DFT (r2SCAN) gives Co migration along the hcp Ru (10-12)[1-210] symmetric tilt GB (remark: this method missed its lab check) an activation energy including any defect formation (along [1-210]) of 3.83 eV and an activation energy including any defect formation (along [10-1-1]) of 4.06 eV.
DFT (r2SCAN) gives Al diffusion within the Σ5 symmetric tilt grain boundary with (310) boundary plane and [001] tilt axis in fcc Rh (remark: this method missed its lab check) an activation energy including any defect formation (along [1-30]) of 2.24 eV.
DFT-PBEsol gives Bi lattice diffusion in face-centred cubic Ir (remark: the same calculation in r2SCAN missed its lab check) an activation energy including any defect formation of 3.83 eV.
DFT-PBEsol gives Al diffusion along the Σ9 (114)[1-10] symmetric tilt grain boundary in fcc Cu (remark: the same calculation in r2SCAN missed its lab check) an activation energy including any defect formation (along [1-10]) of 1.61 eV and an activation energy including any defect formation (along [22-1]) of 1.68 eV.